DFT results

According to RPBE, the tetragonal AsGaNi5Zn3(001) surface (P4mm) (remark: relaxed again to a volume 9% larger than its try's) has an adsorption energy of H by RPBE of 0.14 eV.
According to RPBE, the orthorhombic BaGa2Se2Te2(011) surface (Cccm) (remark: relaxed again to a volume 11% larger than its try's) has an adsorption energy of H by RPBE of 1.22 eV.
According to RPBE, the (001) surface of ScHf2ZrC2N2 (P21/m) (slab: large) has an adsorption energy of H by RPBE of 0.58 eV.
According to RPBE, the (100) surface of UPt6Pb (P4/mmm) has an adsorption energy of H by RPBE of -0.30 eV, an adsorption energy of S by RPBE of -1.17 eV and an adsorption energy of H less that of S by RPBE of 0.88 eV.